First-principles data

Q: What does RPBE//rev-vdW-DF2 give for the reaction RhCl(CO)2* → RhCl(CO)* + CO* on Al/Rh-terminated RhAl(110) precovered with 3.0 CH3CH(CH2)CH3 per nm² (slab area 1.01 × 10⁻¹⁴ cm² per cell)?
A: The activation barrier from the adsorbed reactant is 0.30 eV, the energy of the transition state relative to the gas-phase reactant is -0.54 eV and the energy of the transition state less that on the clean surface, both relative to the gas is 1.14 eV.

Q: What does r2SCAN+rVV10 give for Nb_6 cluster on the clean GaAs(110) surface (remark: this method missed its lab check; reactions weren't searched for, so a lower one may exist)?
A: The energy of a form that breaks surface bonds, relative to the lowest intact form is -3.03 eV.

Q: What does HSE06 give for Ti on Mg's site next to interstitial H in MgO (Fm-3m) (in its lowest form at each charge) (remark: not checked against measurements)?
A: The relaxation volume (charge +1, Fermi level at the valence band top) is 5.4 Å³, the relaxation volume (charge +1, Fermi level at the conduction band bottom) is 15.7 Å³, the slope of the formation energy with tensile biaxial strain in the (001) plane (charge +1, Fermi level at the valence band top) is -76 meV/%, the slope of the formation energy with tensile strain under uniaxial stress along [110] (charge +1, Fermi level at the valence band top, minimum over orientations) is -52 meV/% and the slope of the formation energy with tensile strain under uniaxial stress along [110] (charge +1, Fermi level at the valence band top, maximum over orientations) is -20 meV/%.

Q: What does ωB97M-V//ωB97X-D3(BJ) give for the post-reactive complex for PtF6 + BCl3 → PtClF5 + BCl2F (ligand exchange, gas phase) (spin triplet) (remark: not checked against measurements; strong spin-orbit coupling is left out)?
A: The enthalpy at 298 K relative to the separated reactants is -248.2 kJ/mol.

Task: estimate the transition-state theory on r2SCAN+rVV10 result for a single Co adatom on one layer of pseudomorphic Zn on Cu(100) (remark: not checked against measurements; the search for paths was incomplete; the adatom is metastable, as it's lower once it enters or rearranges the surface; a lower route may have been missed; the adatom is partly embedded, or the surface buckles under it; the added element's arrangement is assumed; the prefactor is assumed, and may be tenfold off).
Answer: rate per path of exchange with a surface atom (25 °C) 640 s⁻¹, rate per path of exchange with a surface atom (100 °C) 58000 s⁻¹, rate per path of exchange with a surface atom (250 °C) 9.8e+06 s⁻¹ and rate per path of exchange with a surface atom (400 °C) 1.7e+08 s⁻¹

Task: estimate the optB86b-vdW on r2SCAN geometries result for Cd migration by the vacancy mechanism in VN (P-6m2) (on V's site, paired with a vacancy of V) (remark: the same calculation in r2SCAN missed its lab check; a structure wasn't relaxed in its final electronic state).
Answer: activation energy of diffusion at a fixed vacancy concentration 2.06 eV

Task: estimate the HSE06 on r2SCAN geometries result for a Zn atom (with a share of the trapped electrons; neighbours O at 1.96, 2.03 and 2.06 Å; nearest metal Zn at 2.50 Å; 1.63 Å from the defect) at an O vacancy (charge 0; the missing O was bonded to 1 In and 2 Zn; nearest metals Zn at 1.6 Å, Zn at 1.6 Å, In at 2.1 Å, Zn at 2.8 Å and In at 3.0 Å) in amorphous phase of In-Ga-Zn-O with 1:1:2 cation stoichiometry (remark: such values missed their lab check; a learned potential made the glass).
Answer: quadrupole coupling C_Q of ⁶⁷Zn 18.5 MHz and field-gradient asymmetry η 0.49

Task: estimate the PBEsol on HSE06 geometries result for Au on Ga's site in InGaZnO4 (P2/m) (Ga and Zn ordered in rows, charge -1, spin 1/2, about Cs symmetry, nucleus: Au with 5 O at 2.07 to 2.35 Å, part of the defect and with the most spin).
Answer: net spin on the atom (in its Voronoi cell) 0.456 electrons

Q: What does HSE06 ΔSCF on r2SCAN+rVV10 geometries give for a B atom (in B2H6; bonded to 4 H) of reacted B2H6 (rearranged) on fluorinated wurtzite ZnO(10-10), with 11.9 F per nm² (coverage 0.75 per nm²) (remark: not checked against measurements; the surface is metastable, as it has a lower form; other products may be lower)?
A: The core-level B 1s binding-energy shift (relative to B bonded to 4 H and B in gaseous B2H6) is -1.80 eV.

Task: estimate the RPBE result for a single Pt adatom on Mo(110) under 3% of biaxial compression (remark: not checked against measurements).
Answer: hopping diffusion barrier in the easiest direction 0.516 eV

Task: estimate the BEEF-vdW on rev-vdW-DF2 geometries result for an ordered monolayer of the phosphonic acid C2H7O3P (R-PO(OH)2 → RPO3H* + ½ H2, R = ethyl) on clean Al(111) (surface density 4.15 molecules per nm², 2 in each cell) (remark: not checked against measurements; a thicker slab binds a little more weakly).
Answer: reaction energy per molecule (from the uncoated surface and the gas, negative if favourable) -2.30 eV

Q: What does ωB97M-V/SMD//B3LYP-D4 give for aqueous etching of the Si–O linkage of the cluster Si(OH)3-OC(O)CH3, a model of deposited SiO2, by H3PO4 (3 additional explicit water molecules, 1 M etchant, associative mechanism) (remark: this method missed its lab check; the change with temperature is unreliable)?
A: The Gibbs energy barrier at 80 °C (largest rise from the reactants or any minimum reached first) is 49.3 kJ/mol, the log10 of the Eyring rate per bond in s⁻¹ (80 °C, 1 mol/L of etchant) is 5.6, the Gibbs energy barrier at 160 °C (largest rise from the reactants or any minimum reached first) is 67.7 kJ/mol and the log10 of the Eyring rate per bond in s⁻¹ (160 °C, 1 mol/L of etchant) is 4.8.